crystal & system & theory & remark & initial-state contribution to the In 1s binding energy shift from the average over In atoms in the defect-free film [eV] & In 1s binding energy shift without final-state effects, relative to the same atom in the absence of the defect [eV] \\
\hline
amorphous In-Ga-O with In:Ga = 2:1 & In atom (bonded to 6 O; 3.19 Å from the defect) at an O vacancy holding two H (charge +2; as one H on metal and a hydroxyl; the missing O was bonded to 1 In and 2 Ga; nearest metals Ga at 2.0 Å, Ga at 2.1 Å, In at 2.4 Å, In at 3.0 Å and Ga at 3.7 Å) & r²SCAN & not checked against measurements; a learned potential made the glass; without the cell's charged background, about 0.2 eV higher per unit of positive charge; with the core hole its sign may differ & 0.08 & 0.03 \\
amorphous In-Ga-O with In:Ga = 3:1 & In atom (bonded to 6 O; 3.75 Å from the defect) at an O vacancy holding one H (charge -1; as H on metal; the missing O was bonded to 4 In; nearest metals In at 1.7 Å, In at 2.3 Å, In at 2.4 Å, In at 2.7 Å and In at 3.2 Å) & r²SCAN & not checked against measurements; a learned potential made the glass; it may ionize in a larger cell; metals trap two of the electrons, and in HSE06 such forms are almost never as stable as charge +1; without the cell's charged background, about 0.2 eV higher per unit of positive charge; with the core hole its sign may differ & -0.31 & 0.01 \\
In$_2$O$_3$ in the amorphous state & In atom (bonded to 5 O; to 4 O without the defect; 2.89 Å from the defect) at interstitial H (charge -1; as a hydroxyl; nearest metals In at 2.4 Å, In at 2.6 Å, In at 2.6 Å, In at 2.9 Å and In at 2.9 Å) & r²SCAN & not checked against measurements; a learned potential made the glass; it may ionize in a larger cell; metals trap two of the electrons, and in HSE06 such forms are almost never as stable as charge +1; includes a lasting rearrangement of the glass; without the cell's charged background, about 0.2 eV higher per unit of positive charge; with the core hole its sign may differ & 0.37 & 0.01 \\
amorphous In-Zn-O with In:Zn = 5:1 & In atom (bonded to 6 O; 3.86 Å from the defect) at interstitial H (charge -1; as H on metal; nearest metals In at 1.8 Å, Zn at 1.9 Å, In at 2.8 Å, Zn at 2.9 Å and In at 2.9 Å) & r²SCAN & not checked against measurements; a learned potential made the glass; usually not the lowest form at this charge; without the cell's charged background, about 0.2 eV higher per unit of positive charge; with the core hole its sign may differ & -0.19 & -0.06 \\
amorphous In-Zn-O with In:Zn = 1:1 & In atom (bonded to 5 O and 1 H; to 5 O without the defect; 2.16 Å from the defect) at interstitial H (charge -1; as H on metal; nearest metals In at 1.9 Å, Zn at 2.0 Å, In at 2.2 Å, In at 3.0 Å and In at 3.4 Å) & r²SCAN & not checked against measurements; a learned potential made the glass; usually not the lowest form at this charge; includes a lasting rearrangement of the glass; without the cell's charged background, about 0.2 eV higher per unit of positive charge; with the core hole its sign may differ & 0.11 & -0.03 \\
amorphous In-Ga-Zn oxide (In:Ga:Zn = 2:3:1) & In atom (with a share of the trapped electrons; neighbours O at 2.14, 2.17 and 2.30 Å; nearest metal Zn at 2.74 Å; 1.99 Å from the defect) at an O vacancy with one H 3.0 Å away (charge -1; as H on metal; the missing O was bonded to 2 Ga and 1 Zn; the metals nearest to the vacant site are Zn at 1.8 Å, In at 2.0 Å, In at 2.5 Å, Ga at 3.3 Å and Ga at 3.5 Å) & r²SCAN & not checked against measurements; a learned potential made the glass; metals trap two of the electrons, and in HSE06 such forms are almost never as stable as charge +1; includes a lasting rearrangement of the glass; without the cell's charged background, about 0.2 eV higher per unit of positive charge; with the core hole its sign may differ & 0.15 & -0.20 \\
amorphous oxide with a metal composition of In:Ga:Zn = 4:1:1 & In atom (bonded to 5 O; 2.96 Å from the defect) at interstitial H (charge -1; as H on metal; nearest metals Zn at 1.6 Å, In at 2.4 Å, Ga at 2.9 Å, In at 3.0 Å and In at 3.0 Å) & r²SCAN & not checked against measurements; a learned potential made the glass; usually not the lowest form at this charge; without the cell's charged background, about 0.2 eV higher per unit of positive charge; with the core hole its sign may differ & 0.10 & 0.07 \\
amorphous oxide with a metal composition of In:Ga:Zn = 10:1:1 & In atom (bonded to 5 O; 3.96 Å from the defect) at an O vacancy (charge 0; the missing O was bonded to 3 In and 1 Zn; nearest metals In at 2.1 Å, In at 2.1 Å, Zn at 2.6 Å, In at 2.9 Å and Zn at 3.7 Å) & r²SCAN & not checked against measurements; a learned potential made the glass; with the core hole its sign may differ & 0.11 & 0.13 \\
amorphous In-Zn-O with In:Zn = 1:2 & In atom (with a share of the trapped electrons; neighbours O at 2.10, 2.14 and 2.15 Å; nearest metal Zn at 2.64 Å; 2.72 Å from the defect) at interstitial H (charge -1; as a hydroxyl; nearest metals Zn at 2.2 Å, Zn at 2.4 Å, Zn at 2.5 Å, In at 2.7 Å and In at 2.7 Å) & r²SCAN & not checked against measurements; a learned potential made the glass; metals trap two of the electrons, and in HSE06 such forms are almost never as stable as charge +1; includes a lasting rearrangement of the glass; without the cell's charged background, about 0.2 eV higher per unit of positive charge; with the core hole its sign may differ & 0.53 & 0.25 \\
amorphous oxide with a metal composition of In:Ga:Zn = 5:1:6 & In atom (neighbours O at 2.11, 2.11, 2.12, 2.18 and 2.18 Å; nearest metal Zn at 3.02 Å; 2.19 Å from the defect) at an O vacancy (charge +2; the missing O was bonded to 2 In and 2 Zn; nearest metals Zn at 2.1 Å, In at 2.2 Å, In at 2.3 Å, Zn at 2.4 Å and Zn at 3.2 Å) & r²SCAN & not checked against measurements; a learned potential made the glass; without the cell's charged background, about 0.2 eV higher per unit of positive charge; with the core hole its sign may differ & 0.13 & 0.57 \\
amorphous In-Zn-O with In:Zn = 2:1 & In atom (bonded to 5 O; 2.97 Å from the defect) at two interstitial H from a split H2 (charge 0; as one H on metal and a hydroxyl; the metals nearest to either H are Zn at 1.6 Å, Zn at 1.7 Å, In at 2.6 Å, Zn at 2.6 Å and In at 2.6 Å) & r²SCAN & not checked against measurements; a learned potential made the glass; with the core hole its sign may differ & 0.10 & 0.20 \\